Computed values

amorphous mixed oxide of indium, gallium and zinc in the atomic proportions 1:4:1, Zn atom (bonded to 4 O; 3.75 Å from the defect) at an O vacancy (charge 0; the missing O was bonded to 1 In, 1 Ga and 1 Zn; nearest metals Ga at 1.5 Å, In at 1.8 Å, Zn at 2.5 Å, Ga at 3.3 Å and Ga at 3.5 Å); DFT (r2SCAN) (remark: not checked against measurements; a learned potential made the glass; with the core hole its sign may differ); initial-state zinc 1s core-electron binding energy minus its mean value in the film without defects: -0.25 eV; initial-state Zn 1s core-level shift (CLS) from the same atom's binding energy in the pristine structure: 0.06 eV
gallium zinc oxide (amorphous, 2 Ga per 1 Zn), Zn atom (neighbours O at 1.87, 1.91, 1.94 and 2.14 Å; nearest metal Ga at 2.76 Å), pristine, quenched model 4; DFT (r2SCAN) (remark: not checked against measurements; a learned potential made the glass); initial-state zinc 1s core-electron binding energy minus its mean value in the film without defects: 0.33 eV
amorphous mixed oxide of indium, gallium and zinc in the atomic proportions 5:1:6, Zn atom (bonded to 3 O; to 4 O without the defect; 3.60 Å from the defect) at interstitial H (charge -1; as a hydroxyl; nearest metals Zn at 2.3 Å, In at 2.5 Å, Ga at 2.8 Å, In at 3.0 Å and Zn at 3.2 Å); DFT (r2SCAN) (remark: not checked against measurements; a learned potential made the glass; it may ionize in a larger cell; metals trap two of the electrons, and in HSE06 such forms are almost never as stable as charge +1; includes a lasting rearrangement of the glass; without the cell's charged background, about 0.2 eV higher per unit of positive charge; with the core hole its sign may differ); initial-state zinc 1s core-electron binding energy minus its mean value in the film without defects: 0.71 eV; initial-state Zn 1s core-level shift (CLS) from the same atom's binding energy in the pristine structure: 0.38 eV
gallium zinc oxide (amorphous, 1 Ga per 5 Zn), Zn atom (bonded to 4 O; 3.75 Å from the defect) at interstitial H (charge -1; as a hydroxyl; nearest metals Zn at 2.3 Å, Zn at 2.3 Å, Zn at 2.4 Å, Zn at 2.4 Å and Zn at 2.5 Å); DFT (r2SCAN) (remark: not checked against measurements; a learned potential made the glass; it may ionize in a larger cell; metals trap two of the electrons, and in HSE06 such forms are almost never as stable as charge +1; includes a lasting rearrangement of the glass; without the cell's charged background, about 0.2 eV higher per unit of positive charge; with the core hole its sign may differ); initial-state zinc 1s core-electron binding energy minus its mean value in the film without defects: -0.18 eV; initial-state Zn 1s core-level shift (CLS) from the same atom's binding energy in the pristine structure: -0.20 eV
indium zinc oxide (amorphous, 2 In per 1 Zn), Zn atom (bonded to 4 O; to 5 O without the defect; 3.78 Å from the defect) at interstitial H (charge +1; as a hydroxyl; nearest metals Zn at 2.4 Å, Zn at 2.6 Å, In at 2.7 Å, In at 2.9 Å and In at 2.9 Å); DFT (r2SCAN) (remark: not checked against measurements; a learned potential made the glass; without the cell's charged background, about 0.2 eV higher per unit of positive charge; with the core hole its sign may differ); initial-state zinc 1s core-electron binding energy minus its mean value in the film without defects: -0.22 eV; initial-state Zn 1s core-level shift (CLS) from the same atom's binding energy in the pristine structure: 0.27 eV
amorphous In-Zn oxide (In:Zn = 1:1), Zn atom (bonded to 4 O; 2.74 Å from the defect) at interstitial H (charge -1; as a hydroxyl; nearest metals Zn at 2.3 Å, In at 2.5 Å, Zn at 2.5 Å, Zn at 2.7 Å and In at 3.0 Å); DFT (r2SCAN) (remark: not checked against measurements; a learned potential made the glass; it may ionize in a larger cell; metals trap two of the electrons, and in HSE06 such forms are almost never as stable as charge +1; includes a lasting rearrangement of the glass; without the cell's charged background, about 0.2 eV higher per unit of positive charge; with the core hole its sign may differ); initial-state zinc 1s core-electron binding energy minus its mean value in the film without defects: 0.18 eV; initial-state Zn 1s core-level shift (CLS) from the same atom's binding energy in the pristine structure: 0.03 eV
amorphous In-Zn oxide (In:Zn = 1:5), Zn atom (bonded to 4 O; 2.81 Å from the defect) at interstitial H (charge +1; as a hydroxyl; nearest metals Zn at 2.4 Å, Zn at 2.6 Å, Zn at 2.6 Å, Zn at 2.8 Å and Zn at 2.9 Å); DFT (r2SCAN) (remark: not checked against measurements; a learned potential made the glass; includes a lasting rearrangement of the glass; without the cell's charged background, about 0.2 eV higher per unit of positive charge; with the core hole its sign may differ); initial-state zinc 1s core-electron binding energy minus its mean value in the film without defects: 0.26 eV; initial-state Zn 1s core-level shift (CLS) from the same atom's binding energy in the pristine structure: -0.01 eV
amorphous mixed oxide of indium, gallium and zinc in the atomic proportions 2:1:3, Zn atom (bonded to 4 O; 3.81 Å from the defect) at an O vacancy (charge 0; the missing O was bonded to 2 In, 1 Ga and 1 Zn; nearest metals In at 2.3 Å, In at 2.4 Å, Zn at 2.5 Å, Ga at 3.0 Å and Zn at 3.2 Å); DFT (r2SCAN) (remark: not checked against measurements; a learned potential made the glass; with the core hole its sign may differ); initial-state zinc 1s core-electron binding energy minus its mean value in the film without defects: -0.61 eV; initial-state Zn 1s core-level shift (CLS) from the same atom's binding energy in the pristine structure: -0.30 eV